Computed values

When La2FeGaO6 (#14) is calculated with r2SCAN+U, the bulk modulus B is 178 GPa.
When SrCuSbOSe2 (#11) is calculated with r2SCAN+rVV10, the bulk modulus B is 56 GPa.
When O′3-type Na3Co2SbO6 is calculated with r2SCAN+U+rVV10, the bulk modulus B is 117 GPa.
When VCrB2 (#38) is calculated with DFT-r2SCAN, the bulk modulus B is 303 GPa.
We ran DFT-r2SCAN on Zr9Mo4O3 (#194) and found that its bulk modulus B is 165 GPa.
We ran DFT-r2SCAN on LaRu2C2 (#139) and found that its bulk modulus B is 151 GPa.
When GaCrF6 (#148) is calculated with r2SCAN+U, the bulk modulus B is 43 GPa.
We ran r2SCAN+rVV10 on Ag2InGaTe2Se2 (C2) and found that its bulk modulus B is 50 GPa.
We ran DFT-r2SCAN on Dy3MgMn4Si4 (#99) and found that its bulk modulus B is 81 GPa.
We ran r2SCAN+rVV10 on PtAu (#166) and found that its bulk modulus B is 224 GPa.
We ran DFT-r2SCAN on Li2CoIn8 (#123) and found that its bulk modulus B is 49 GPa.
We ran r2SCAN+rVV10 on Y3TaO7 (C2221) and found that its bulk modulus B is 150 GPa.